DFT results

Compound & Symmetry & Method & v_L (polycrystal) [km/s] & Isotropic aggregate V_S [km/s] & Debye characteristic temperature from elastic data [K] \\
\hline
PtRhCr4 & F-43m & PET-OMat-S (machine-learned potential) & 5.705 & 3.008 & 430.7 \\
CdSr2SeO6 & Fm-3m & BEEF-vdW & 5.586 & 2.940 & 411.4 \\